First-principles data

a P vacancy near the interface of HfO2 on In-terminated InP(001), 2.0 Å into the InP from interface 2, the lower cation-terminated (001) face of InP against HfO2, at a site bonded to 4 In
functional: HSE06
remark: one site in one model; this method missed its lab check
transition level above valence band of InP (+3/+1): 0.44 eV
transition level below conduction band of InP (+3/+1): 0.88 eV
transition level above valence band of amorphous HfO2 (+3/+1): 1.98 eV
transition level below conduction band of amorphous HfO2 (+3/+1): 3.58 eV

H interstitial near the interface between Al2O3 and In-terminated InP(001), 0.7 Å into the amorphous Al2O3 from interface 2, the lower cation-terminated (001) face of InP against Al2O3, bonded to 1 O at charge +1, bonded to 1 In at charge -1
functional: HSE06
remark: one site in one model; a metastable level; the H stays a proton, with its electrons on the stack's own atoms; this method missed its lab check
transition level above valence band of InP (0/-1): 1.08 eV
transition level below conduction band of InP (0/-1): 0.24 eV
transition level above valence band of amorphous Al2O3 (0/-1): 2.42 eV
transition level below conduction band of amorphous Al2O3 (0/-1): 3.02 eV